| Formula | Symmetry | Functional | Remark | Magnetization M [μ_B/atom] |
|---|---|---|---|---|
| O5U2 | P63/mmc, hexagonal | r2SCAN | - | 0.00 |
| AsAuSr | P63/mmc, hexagonal | HSEsol | - | 0.00 |
| BeF5K3 | I4/mcm, tetragonal | r2SCAN+rVV10 | - | 0.00 |
| T′-La2O4Pd | - | HSE06 | - | 0.00 |
| BrI3Pb3S | P21/m, monoclinic | r2SCAN+rVV10 | - | 0.00 |
| CrF6Li3 | P21/c, monoclinic | r2SCAN+rVV10 | the magnetic order is undecided | 0.30 |
| vacancy-ordered double perovskite Cs2MoCl6 | Fm-3m | r2SCAN+U | - | 0.22 |
| Na2HgO2 | I4/mmm | r2SCAN+rVV10 | - | 0.00 |
| TlPbCl3 | Cmcm | r2SCAN+rVV10 | - | 0.00 |
| C2Cl7La6 | C2/m, monoclinic | r2SCAN+rVV10 | - | 0.00 |
| Li3MnPS | P4/nmm, tetragonal | r2SCAN+rVV10 | - | 0.00 |
| KAgHg(CN)3 | C2/m | r2SCAN+rVV10 | - | 0.00 |